At the GGA-PBE level, a substitutional Zr impurity at the Hf site (ZrHf) in dihafnium sulfide (Hf₂S) in P6₃/mmc, hexagonal (under -0.8% of biaxial strain in the (0001) plane, 25% Zr) shows an a of 3.359 Å, a c-axis length of 11.92 Å, an average distance from the dopant site to its 3 nearest neighbors of 2.643 Å and a relative change in volume per atom of 0.599 %.
In the lab, HfO2 (phase not stated) shows an electron affinity of 2.5 eV. At the HSE06@PBE level, the (100) surface plane of tetragonal hafnium oxide (5.4 Å film) shows an electron affinity (EA) of 1.7 eV.
At the PBE+D3 level, a substitutional Zn impurity at the Ga site (ZnGa) in GaAlSbBi in P3m1, trigonal (under +0.75% of biaxial strain in the (0001) plane (on the ordered crystal's own axes), 1 in 9) shows a calculated HOMO-LUMO energy gap ΔE_HL of 0.000 eV.
As measured, GaSe (phase not stated) has an electron affinity of 3.35 eV. At the rev-vdW-DF2 level, a sheet of GaSe in C2/m (1 layer) shows an electron affinity (EA) of 3.9 eV.
At the GGA-PBEsol level, a neutral N-site vacancy (VN) (site 2 of 4) in Mo₇TiN₈ in P3m1, trigonal (32-atom cell, from the pure elements) shows an E_form of 2.2 eV.
At the MACE-MPA-0 (machine-learned potential) level, Ag₄K₃CsO₄ in Imm2, orthorhombic shows an enthalpy of formation of -0.9 eV atom⁻¹.
At the GGA-PBE level, tetragonal hafnium dihydride shows a density of states N(E) averaged over approximately E_F ± 0.4 eV of 0.206 states/eV per atom.
According to r²SCAN, a neutral Si-site vacancy (VSi) (next to 2 Si, 4 Ti and 2 Zr) in ordered Zr₀.₂₅Ti₀.₇₅Si₂ in Amm2, orthorhombic (36-atom cell) has a mean outward displacement of first-shell atoms from the defect site of -0.063 Å and a maximum host-atom displacement of 0.510 Å.
At the MACE-MPA-0 (machine-learned potential) level, P substituting for Si (site 1 of 4) in SnSi2C3 in Cm (1 in 8) shows a substitutional energy of 1.4 eV.
According to GGA-PBEsol, Al₄Ga₂InScN₈ in I4mm, tetragonal (remark: doubtful: it includes the strain energy of another functional's geometry) has an enthalpy of formation of -0.9 eV atom⁻¹.
According to GGA-PBE, the (110) surface plane of ZnPtY₂ in P4/mmm, tetragonal (10.1 Å film) has a surface energy of 1.0 J m⁻².
According to GGA-PBEsol, Ga₃P₂Sb in P3m1, trigonal has an a of 3.989 Å and a c-axis length of 19.79 Å.